crystal & system & theory & remark & C_Q(¹⁷O) [MHz] & EFG asymmetry parameter η \\
\hline
amorphous InGaZnO4 of low density (5.24 g/cm³) & O atom (bonded to 1 In and 2 Ga; 3.50 Å from the defect) at interstitial H (charge -1; as H on metal; nearest metals Ga at 1.6 Å, Ga at 2.5 Å, In at 2.7 Å, Ga at 3.2 Å and Ga at 3.8 Å) & r²SCAN & such values missed their lab check; a learned potential made the glass; usually not the lowest form at this charge & 5.12 & 0.19 \\